Computed values

Formula & System & Theory & Remark & Result \\
\hline
clean ruthenium (0001) surface & reaction triazole → C2H2N3* + H* (by C-H scission; triazole = 1,2,4-triazole), 1.01 nm² surface unit cell, gas-phase pressure of 10 Pa & transition-state theory on r2SCAN+rVV10 & this method missed its lab check on sticking probabilities; assumes that the H is carried off & log10 of the net rate per site in s⁻¹ at 150 °C, ignoring competing reactions 4.5; log10 of the net rate per site in s⁻¹ at 250 °C, ignoring competing reactions 4.4; log10 of the net rate per site in s⁻¹ at 350 °C, ignoring competing reactions 4.4; log10 of the net rate per site in s⁻¹ at 450 °C, ignoring competing reactions 4.4 \\
a-SiO$_2$ with an OH site density of 4.1 sites/nm² & reaction O-H* + AlEt3 → O-AlEt2* + C2H6 (AlEt3 = triethylaluminium) at a full inhibitor layer of (dimethylamino)trimethylsilane (bound by SiMe3(NMe2) + H* → SiC3H9* + C2H7N; 2.8 per nm²), 1.45 nm² surface unit cell, gas-phase pressure of 10 Pa & transition-state theory on r2SCAN+rVV10 & not checked against measurements; one patch of a glass that a learned potential made; the slab has a lower form; with estimated vibrations & log10 of the net rate per site in s⁻¹ at 150 °C, ignoring competing reactions -14.8; log10 of the net rate per site in s⁻¹ at 250 °C, ignoring competing reactions -12.7; log10 of the net rate per site in s⁻¹ at 350 °C, ignoring competing reactions -11.2 \\
a-HfO$_2$ with an OH site density of 6.7 sites/nm² & reaction O-H* + HfI4 → O-HfI3* + HI at a full inhibitor layer of (dimethylamino)trimethylsilane (bound by SiMe3(NMe2) + H* → SiC3H9* + C2H7N; 2.5 per nm²), less one molecule per cell,, 1.19 nm² surface unit cell, gas-phase pressure of 10 Pa & transition-state theory on rev-vdW-DF2//r2SCAN+rVV10 & not checked against measurements; a higher saddle may lie on the way; a lower path may exist; from a constrained structure, not a true saddle; one patch of a glass that a learned potential made; the rate leaves out the wait in a deeper state, so may be far too fast; the top may be a constrained point on the way into the layer; with estimated vibrations & log10 of the net rate per site in s⁻¹ at 150 °C, ignoring competing reactions 0.9; log10 of the net rate per site in s⁻¹ at 250 °C, ignoring competing reactions 0.3; log10 of the net rate per site in s⁻¹ at 350 °C, ignoring competing reactions -0.1 \\
hydroxylated ZrO$_2$($\bar{1}$11) in the monoclinic phase, with 4.5 bridging OH/nm² & reaction [C4H10O3P]H* + Ru(EtCp)2 → [C4H10O3P]Ru(EtCp)* + EtCpH (Ru(EtCp)2 = bis(ethylcyclopentadienyl)ruthenium) at a full inhibitor layer of butylphosphonic acid (bound by BuPO3H2 + OH* → PC4H10O3* + H2O; 4.5 per nm²), less one molecule per cell,, 1.33 nm² surface unit cell, gas-phase pressure of 10 Pa & transition-state theory on HSE06-D3(BJ)//r2SCAN+rVV10 & not checked against measurements; from a constrained structure, not a true saddle; the reference layer relaxed to a lower form; with estimated vibrations & log10 of the net rate per site in s⁻¹ at 150 °C, ignoring competing reactions -28.6; log10 of the net rate per site in s⁻¹ at 250 °C, ignoring competing reactions -23.5; log10 of the net rate per site in s⁻¹ at 350 °C, ignoring competing reactions -20.0 \\
a-Si$_3$N$_4$ surface bearing 4.3 NH$_2$ groups and 4.3 NH groups per nm² & reaction N-[C4H8O]* + HfCp(NMe2)3 → N-Hf(C5H5)(NMe2)2* + [C4H8O]NMe2* (HfCp(NMe2)3 = (cyclopentadienyl)tris(dimethylamido)hafnium) at a full inhibitor layer of butanal (bound by butanal → C4H8O*; 0.9 per nm²), 1.16 nm² surface unit cell, gas-phase pressure of 10 Pa & transition-state theory on optB88-vdW//r2SCAN+rVV10 & not checked against measurements; a structure isn't fully relaxed; from a constrained structure, not a true saddle; its edge-sharing tetrahedra may be unusually reactive; one patch of a glass that a learned potential made; the final products' energy is unknown; the slab has a lower form; with estimated vibrations & log10 of the net rate per site in s⁻¹ at 150 °C, ignoring competing reactions -54.2; log10 of the net rate per site in s⁻¹ at 250 °C, ignoring competing reactions -44.3; log10 of the net rate per site in s⁻¹ at 350 °C, ignoring competing reactions -37.8 \\
clean copper (111) surface & reaction [C2H3O2]* + HfCp(NMe2)3 → NMe2* + [C2H3O2]Hf(C5H5)(NMe2)2* (HfCp(NMe2)3 = (cyclopentadienyl)tris(dimethylamido)hafnium) at a full inhibitor layer of acetic acid (bound by AcOH → C2H3O2* + ½ H2; 6.7 per nm²), 1.48 nm² surface unit cell, gas-phase pressure of 10 Pa & transition-state theory on optB88-vdW//r2SCAN+rVV10 & not checked against measurements; a surface atom is drawn up, over an unknown barrier; from a constrained structure, not a true saddle; the final products' energy is unknown; with estimated vibrations & log10 of the net rate per site in s⁻¹ at 150 °C, ignoring competing reactions -21.5; log10 of the net rate per site in s⁻¹ at 250 °C, ignoring competing reactions -17.9; log10 of the net rate per site in s⁻¹ at 350 °C, ignoring competing reactions -15.4 \\
clean C54-TiSi$_2$(001) & reaction Hf(NMe2)4 → Hf(NMe2)3* + NMe2* (Hf(NMe2)4 = tetrakis(dimethylamido)hafnium) at a full inhibitor layer of butanal (bound by butanal → C4H7O* + H*; 3.8 per nm²), less one molecule per cell,, 1.57 nm² surface unit cell, gas-phase pressure of 10 Pa & transition-state theory on r2SCAN+rVV10 & not checked against measurements; from a constrained structure, not a true saddle; the inhibitors move aside, over an unknown barrier; the product can fall back, so it assumes a further step that takes 1 s; the slab has a lower form; with estimated vibrations & log10 of the net rate per site in s⁻¹ at 150 °C, ignoring competing reactions -26.8; log10 of the net rate per site in s⁻¹ at 250 °C, ignoring competing reactions -25.3; log10 of the net rate per site in s⁻¹ at 350 °C, ignoring competing reactions -24.2 \\
a-WO$_3$ with 4.1 OH/nm² (W native oxide model) & reaction Ru(acac)2(CO)2 → Ru(acac)(CO)2* + acac* (Ru(acac)2(CO)2 = bis(acetylacetonato)dicarbonylruthenium), 1.46 nm² surface unit cell, gas-phase pressure of 10 Pa & transition-state theory on rev-vdW-DF2//r2SCAN+rVV10 & this method missed its lab check on sticking probabilities; one patch of a glass that a learned potential made; the product can fall back, so it assumes a further step that takes 1 s; with estimated vibrations & log10 of the net rate per site in s⁻¹ at 150 °C, ignoring competing reactions -19.6; log10 of the net rate per site in s⁻¹ at 250 °C, ignoring competing reactions -17.9; log10 of the net rate per site in s⁻¹ at 350 °C, ignoring competing reactions -17.6; log10 of the net rate per site in s⁻¹ at 450 °C, ignoring competing reactions -17.4 \\
Cu2O(100) with 5.6 bridging OH per nm² (a model of copper's native oxide) & reaction O-[C4H12NSi]* + Hf(NMe2)4 → O-Hf(NMe2)3* + [C4H12NSi]NMe2 (Hf(NMe2)4 = tetrakis(dimethylamido)hafnium) at a full inhibitor layer of bis(dimethylamino)dimethylsilane (bound by SiMe2(NMe2)2 + H* → SiC4H12N* + C2H7N; 1.4 per nm²), 1.43 nm² cell, gas at 10 Pa & transition-state theory on HSE06-D3(BJ)//r2SCAN+rVV10 & not checked against measurements; a higher saddle may lie on the way; an unconfirmed saddle; other bonds change too; with estimated vibrations & log10 of the net rate per site in s⁻¹ at 150 °C, ignoring competing reactions -17.5; log10 of the net rate per site in s⁻¹ at 250 °C, ignoring competing reactions -15.2; log10 of the net rate per site in s⁻¹ at 350 °C, ignoring competing reactions -13.6 \\
clean cobalt (0001) surface & reaction Hf(NMe2)4 → C8H23HfN4* + H* (by C-H scission; Hf(NMe2)4 = tetrakis(dimethylamido)hafnium) at a full inhibitor layer of aniline (bound by aniline → C6H6N* + ½ H2; 2.0 per nm²), 1.47 nm² surface unit cell, gas-phase pressure of 10 Pa & transition-state theory on optB88-vdW//r2SCAN+rVV10 & not checked against measurements; an unconfirmed saddle; assumes that the H is carried off; the inhibitors move aside, over an unknown barrier; with estimated vibrations & log10 of the net rate per site in s⁻¹ at 150 °C, ignoring competing reactions 1.1; log10 of the net rate per site in s⁻¹ at 250 °C, ignoring competing reactions -0.1; log10 of the net rate per site in s⁻¹ at 350 °C, ignoring competing reactions -1.0 \\
a-Al$_2$O$_3$ with an OH site density of 7.2 sites/nm² & reaction O-H* + Mo(MeCp)(CO)2(NO) → O-Mo(CO)2(NO)* + MeCpH (Mo(MeCp)(CO)2(NO) = dicarbonyl(methylcyclopentadienyl)(nitrosyl)molybdenum) at a full inhibitor layer of acetic acid (bound by AcOH + OH* → C2H3O2* + H2O; 5.4 per nm²), 1.11 nm² surface unit cell, gas-phase pressure of 10 Pa & transition-state theory on optB88-vdW//r2SCAN+rVV10 & not checked against measurements; one patch of a glass that a learned potential made; the reference layer relaxed to a lower form; the slab has a lower form; with estimated vibrations & log10 of the net rate per site in s⁻¹ at 150 °C, ignoring competing reactions -27.7; log10 of the net rate per site in s⁻¹ at 250 °C, ignoring competing reactions -22.9; log10 of the net rate per site in s⁻¹ at 350 °C, ignoring competing reactions -19.5 \\
model ruthenium native oxide, disordered RuO$_2$ on Ru(0001), OH density 3.8 per nm² & reaction BuSH → SBu* + H* (by S-H scission; BuSH = butanethiol), 1.57 nm² surface unit cell, gas-phase pressure of 10 Pa & transition-state theory on rev-vdW-DF2//r2SCAN+rVV10 & this method missed its lab check on sticking probabilities; its electronic state is in doubt; one patch of a glass that a learned potential made; the product can fall back, so it assumes a further step that takes 1 s & log10 of the net rate per site in s⁻¹ at 150 °C, ignoring competing reactions -1.9; log10 of the net rate per site in s⁻¹ at 250 °C, ignoring competing reactions -2.7; log10 of the net rate per site in s⁻¹ at 350 °C, ignoring competing reactions -4.5; log10 of the net rate per site in s⁻¹ at 450 °C, ignoring competing reactions -5.9 \\
clean tungsten (110) surface & reaction Hf(NMe2)4 → C8H23HfN4* + H* (by C-H scission; Hf(NMe2)4 = tetrakis(dimethylamido)hafnium) at a full inhibitor layer of 1,2-ethanedithiol (bound by ethanedithiol → C2H4* + 2 S* + H2; 2.0 per nm²), 1.48 nm² surface unit cell, gas-phase pressure of 10 Pa & transition-state theory on rev-vdW-DF2//r2SCAN+rVV10 & not checked against measurements; assumes that the H is carried off; the inhibitors move aside, over an unknown barrier; with estimated vibrations & log10 of the net rate per site in s⁻¹ at 150 °C, ignoring competing reactions 0.3; log10 of the net rate per site in s⁻¹ at 250 °C, ignoring competing reactions -1.0; log10 of the net rate per site in s⁻¹ at 350 °C, ignoring competing reactions -1.9 \\
a-TiO$_2$ with an OH site density of 4.1 sites/nm² & reaction O-H* + HfCl4 → O-HfCl3* + HCl, 1.46 nm² surface unit cell, gas-phase pressure of 10 Pa & transition-state theory on r2SCAN+rVV10 & this method missed its lab check on sticking probabilities; one patch of a glass that a learned potential made; with estimated vibrations & log10 of the net rate per site in s⁻¹ at 150 °C, ignoring competing reactions 4.1; log10 of the net rate per site in s⁻¹ at 250 °C, ignoring competing reactions 4.1; log10 of the net rate per site in s⁻¹ at 350 °C, ignoring competing reactions 4.1; log10 of the net rate per site in s⁻¹ at 450 °C, ignoring competing reactions 4.0 \\
a-Ta$_2$O$_5$ with an OH site density of 4.7 sites/nm² & reaction O-[C5H13O2Si]* + Hf(NMe2)4 → O-Hf(NMe2)3* + [C5H13O2Si]NMe2 (Hf(NMe2)4 = tetrakis(dimethylamido)hafnium) at a full inhibitor layer of trimethoxy(propyl)silane (bound by Si(nPr)(OMe)3 + H* → SiC5H13O2* + CH4O; 1.6 per nm²), 1.27 nm² surface unit cell, gas-phase pressure of 10 Pa & transition-state theory on rev-vdW-DF2//r2SCAN+rVV10 & not checked against measurements; an unconfirmed saddle; one patch of a glass that a learned potential made; other bonds change too; the separated products may be too high; the slab has a lower form; with estimated vibrations & log10 of the net rate per site in s⁻¹ at 150 °C, ignoring competing reactions -23.5; log10 of the net rate per site in s⁻¹ at 250 °C, ignoring competing reactions -20.3; log10 of the net rate per site in s⁻¹ at 350 °C, ignoring competing reactions -18.1 \\
clean molybdenum (110) surface & reaction Hf(NMe2)4 → C8H23HfN4* + H* (by C-H scission; Hf(NMe2)4 = tetrakis(dimethylamido)hafnium) at a full inhibitor layer of ethanol (bound by EtOH → C2H5O* + ½ H2; 5.9 per nm²), less one molecule per cell,, 1.54 nm² surface unit cell, gas-phase pressure of 10 Pa & transition-state theory on r2SCAN+rVV10 & not checked against measurements; assumes that the H is carried off; the reference layer relaxed to a lower form; with estimated vibrations & log10 of the net rate per site in s⁻¹ at 150 °C, ignoring competing reactions -10.0; log10 of the net rate per site in s⁻¹ at 250 °C, ignoring competing reactions -9.3; log10 of the net rate per site in s⁻¹ at 350 °C, ignoring competing reactions -8.8 \\